{"formula": "Pb6S3SeTe2", "sg": "C2/m", "case": "+0.5% biaxial strain in the (100) plane", "xc": "PBE", "remark": "doubtful", "harmonic average of the effective mass of holes over crystal directions [m0]": 0.150}
{"formula": "In2GaAl3N6", "sg": "P3m1", "xc": "rSCAN", "remark": "doubtful", "harmonic average of the effective mass of holes over crystal directions [m0]": 0.807}
{"formula": "Sn4S5Se3", "sg": "P3m1", "case": "+3% biaxial strain in the (0001) plane", "xc": "PBE+D3(BJ)", "harmonic average of the effective mass of holes over crystal directions [m0]": 0.749, "elastic strain energy [meV/atom]": 16.43, "average in-plane stress (tensile positive) [GPa]": 3.621}
{"formula": "Ga3B2N5", "sg": "I-4m2", "case": "+4.5% shear strain between [001] and [110]", "xc": "r2SCAN", "harmonic average of the effective mass of holes over crystal directions [m0]": 0.517, "elastic strain energy [meV/atom]": 10.62, "shear stress component [GPa]": 8.404}
{"formula": "GeCO4", "sg": "P2_1", "xc": "PBEsol", "harmonic average of the effective mass of holes over crystal directions [m0]": 4.118}
{"formula": "Li2CdZnF6", "sg": "R3", "case": "-0.5% biaxial strain in the (11-20) plane", "xc": "PBEsol", "remark": "doubtful", "harmonic average of the effective mass of holes over crystal directions [m0]": 3.354}
{"formula": "BN", "case": "two-dimensional (2D) nanosheet", "xc": "PBE", "harmonic average of the effective mass of holes over crystal directions [m0]": 0.645}
{"formula": "Ba2ZnWO6", "sg": "Fm-3m", "case": "-1.2% uniaxial strain along [110]", "xc": "GLLB-SC", "remark": "doubtful", "harmonic average of the effective mass of holes over crystal directions [m0]": 0.931}
{"formula": "SrPbTi2O6", "sg": "Pmm2", "case": "at 16 GPa", "xc": "PBE", "remark": "doubtful", "harmonic average of the effective mass of holes over crystal directions [m0]": 0.835}
{"formula": "Ga4AlPAs4", "sg": "I-4m2", "xc": "r2SCAN+D3(BJ)", "harmonic average of the effective mass of holes over crystal directions [m0]": 0.178}
{"formula": "MgCdZn2S4", "sg": "Cm", "xc": "PBE+D3(BJ)", "harmonic average of the effective mass of holes over crystal directions [m0]": 0.472}
{"formula": "In3GaP4", "sg": "Cm", "case": "+1% biaxial strain in the (100) plane", "xc": "PBE", "harmonic average of the effective mass of holes over crystal directions [m0]": 0.125, "elastic strain energy [meV/atom]": 2.051, "average in-plane stress (tensile positive) [GPa]": 1.335}
{"formula": "SnGe2SiO8", "sg": "Immm", "case": "+3% uniaxial strain along [001]", "xc": "PBEsol", "harmonic average of the effective mass of holes over crystal directions [m0]": 1.398, "elastic strain energy [meV/atom]": 9.181, "σ_uniaxial (tensile > 0) [GPa]": 10.11}
{"formula": "GaAlP2", "sg": "R3m", "xc": "PBEsol", "harmonic average of the effective mass of holes over crystal directions [m0]": 0.262, "Hill-averaged shear modulus GH [GPa]": 49.10, "modulus of elasticity (Hill average) [GPa]": 123.7, "stiffness matrix element C11 [GPa]": 160.6, "stiffness matrix element C12 [GPa]": 53.46}
{"formula": "AgNO3", "sg": "R3m", "case": "on the lattice of KNO3", "xc": "LAK", "remark": "doubtful: it relaxed to a cell whose proportions differ from the given one's by over 8%", "harmonic average of the effective mass of holes over crystal directions [m0]": 2.856}
{"formula": "Li2YTe2F", "sg": "Cmmm", "xc": "PBE", "harmonic average of the effective mass of holes over crystal directions [m0]": 0.482}
{"formula": "zinc-blende CdSe", "xc": "MS2", "harmonic average of the effective mass of holes over crystal directions [m0]": 0.216, "measured": "CdSe (P63mc): hole mass 0.6 m_e"}
{"formula": "Cd2HgZnS4", "sg": "P3m1", "case": "+1.6% biaxial strain in the (0001) plane, other dimensions held", "xc": "r2SCAN", "harmonic average of the effective mass of holes over crystal directions [m0]": 0.336, "elastic strain energy [meV/atom]": 4.544, "average in-plane stress (tensile positive) [GPa]": 2.025}
{"formula": "Ge2ZrSnO6", "sg": "Amm2", "xc": "PBE", "harmonic average of the effective mass of holes over crystal directions [m0]": 1.237}
{"formula": "GaScO3", "sg": "Cm", "xc": "PBEsol", "remark": "doubtful", "harmonic average of the effective mass of holes over crystal directions [m0]": 2.048}
{"formula": "Al7As4Sb3", "sg": "R3m", "case": "+1% biaxial strain in the (0001) plane", "xc": "PBE", "harmonic average of the effective mass of holes over crystal directions [m0]": 0.232, "elastic strain energy [meV/atom]": 2.029, "average in-plane stress (tensile positive) [GPa]": 1.238}
{"formula": "YNbO4", "sg": "P2_1", "case": "-3% biaxial strain in the (001) plane, other dimensions held", "xc": "r2SCAN", "harmonic average of the effective mass of holes over crystal directions [m0]": 1.933, "elastic strain energy [meV/atom]": 31.25, "average in-plane stress (tensile positive) [GPa]": -14.22}
{"formula": "YScIn2N4", "sg": "Cm", "xc": "optB88-vdW", "remark": "doubtful", "harmonic average of the effective mass of holes over crystal directions [m0]": 0.582}
{"formula": "YSc2In3N6", "sg": "C2/m", "case": "+0.5% biaxial strain in the (010) plane", "xc": "PBEsol", "remark": "doubtful", "harmonic average of the effective mass of holes over crystal directions [m0]": 0.675}
{"formula": "H2SeO3", "sg": "P1", "case": "at 6 GPa", "xc": "rev-vdW-DF2", "harmonic average of the effective mass of holes over crystal directions [m0]": 1.792}
{"formula": "InS", "sg": "P6_3/mmc", "xc": "LDA", "harmonic average of the effective mass of holes over crystal directions [m0]": 0.216, "Hill-averaged shear modulus GH [GPa]": 18.83, "modulus of elasticity (Hill average) [GPa]": 48.33, "stiffness matrix element C11 [GPa]": 80.46, "stiffness matrix element C12 [GPa]": 29.03}
{"formula": "InGaSSe", "sg": "P-6m2", "xc": "PBE+D3(BJ)", "harmonic average of the effective mass of holes over crystal directions [m0]": 0.382, "Hill-averaged shear modulus GH [GPa]": 16.10, "modulus of elasticity (Hill average) [GPa]": 40.87, "stiffness matrix element C11 [GPa]": 79.40, "stiffness matrix element C12 [GPa]": 24.89}
{"formula": "β-quartz SiO2", "case": "+3% biaxial strain in the (0001) plane", "xc": "PBEsol", "remark": "doubtful", "harmonic average of the effective mass of holes over crystal directions [m0]": 2.508}
{"formula": "InGaO3", "sg": "R3c", "case": "+1.5% uniaxial strain along [0001]", "xc": "PBE+D3", "remark": "doubtful", "harmonic average of the effective mass of holes over crystal directions [m0]": 1.489}
{"formula": "Ta2O5", "sg": "Pmm2", "case": "-1% biaxial strain in the (001) plane", "xc": "PBE", "harmonic average of the effective mass of holes over crystal directions [m0]": 1.924, "elastic strain energy [meV/atom]": 3.065, "average in-plane stress (tensile positive) [GPa]": -3.593}
{"formula": "In2ScAlO6", "sg": "I4/m", "case": "at 4 GPa", "xc": "PBE", "remark": "doubtful", "harmonic average of the effective mass of holes over crystal directions [m0]": 1.148}
{"formula": "cubic KCdF3", "case": "at 6 GPa", "xc": "GLLB-SC", "remark": "doubtful", "harmonic average of the effective mass of holes over crystal directions [m0]": 0.661}